Q: What does Boltzmann equation in r2SCAN, with Zn's mass set to 28 give for chalcopyrite ZnSiP2 (I-42d) (temperature: 300, grain: 20, mass of: Zn, mass: 28.0)?
A: The share of the lattice thermal conductivity that is tunnelling between modes at 300 K by the Boltzmann equation in r2SCAN, with one element's mass changed is 0.58 %, the share of the heat-carrying phonons' scattering that is by four-phonon collisions at 300 K by the Boltzmann equation in r2SCAN, with one element's mass changed is 6.1 %, the free path beyond which half of the heat is carried at 300 K by the Boltzmann equation in r2SCAN, with one element's mass changed is 280.3 nm, the lattice thermal conductivity along a at 300 K by the Boltzmann equation in r2SCAN, with one element's mass changed is 48.38 W/(m K), the lattice thermal conductivity along b at 300 K by the Boltzmann equation in r2SCAN, with one element's mass changed is 48.38 W/(m K) and the lattice thermal conductivity along c at 300 K by the Boltzmann equation in r2SCAN, with one element's mass changed is 50.06 W/(m K).